crystal, symmetry, case, functional, remark, ΔEB(Mg 2p) relative to Mg_Si (q = -2) [eV], "initial-state component of the Mg 2p XPS chemical shift, referenced to magnesium substituting for silicon in the -2 charge state [eV]", final-state component of the Mg 2p CLS (vs. Mg_Si with q = -2) [eV]
β-silicon nitride, P63/m, "Ti atom occupying a Si lattice site neighboring a Mg atom occupying a Si lattice site, charge -2, atom: Mg with 4 N at 1.94 to 1.95 Å, part of the defect", r2SCAN ΔSCF, "such values missed their lab check, which had only other elements; the frozen core may make Mg's shifts 10 to 20% too large", 0.15, 0.19, -0.04